Computed values

With r2SCAN with semicore states, we obtain for an O atom (bonded to 4 In at 2.16 to 2.21 Å) in low-density amorphous InGaZnO4 (5.53 g/cm³) (quenched sample no. 4, free of defects) (remark: such values missed their lab check; a learned potential made the glass) a ¹⁷O QCC (C_Q) of 2.47 MHz.